At the r²SCAN+rVV10 level, a free-standing (011) film of 12 cation layers cut from polar orthorhombic (Pca21) Hf0.5Zr0.5O2 (polar axis c, Hf and Zr in alternate planes, 1×2 cell, with 1 × (O²⁻ added on the positive face and O²⁻ taken off on the negative face) per 75 Å² cell) (remark: not checked against measurements) shows a mean M–(μ_2-O) bond distance on the face with positive bound charge of 2.02 angstrom, an average Bader charge on O atoms bonded to 2 cations at the positively polarized surface of -1.29 e, a mean M–(μ_3-O) bond distance on the face with positive bound charge of 2.14 angstrom and an average Bader charge on O atoms bonded to 3 cations at the positively polarized surface of -1.31 e.

According to r²SCAN+rVV10, an unsupported 6-cation-layer ZrO₂ (001) slab cleaved from the tetragonal P42/nmc phase (orientation given for a 3.6 × 3.6 × 5.2 Å bulk cell, 2×1 slab cell, adsorbate-free) (remark: not checked against measurements) has an average surface M–O_2c bond length of 2.03 angstrom, a mean QTAIM charge of surface O with 2 nearest-neighbour cations of -1.27 e, an average surface M–O_4c bond length of 2.25 angstrom and a mean QTAIM charge of surface O with 4 nearest-neighbour cations of -1.34 e.